formula & space group & system & functional & density of states within about 0.2 eV of the Fermi level [states/eV per atom] \\
\hline
Mo & - & (111) film, about 13 Å thick, with In for the outermost Mo & GGA-PBE & 0.914 \\
monoclinic ordered TiGe$_{0.5}$Si$_{1.5}$(100) & C2 & 6.3 Å film & r²SCAN & 0.576 \\